{"formula": "C2H4CdN8O2", "sg": "P-1", "case": "N vacancy, site 2i at 0.24 0.89 1.0", "xc": "r²SCAN+rVV10 with HSE06 band edges", "unpaired electrons (charge +1)": 0.00, "unpaired electrons (charge 0)": 1, "unpaired electrons (charge -1)": 0.00}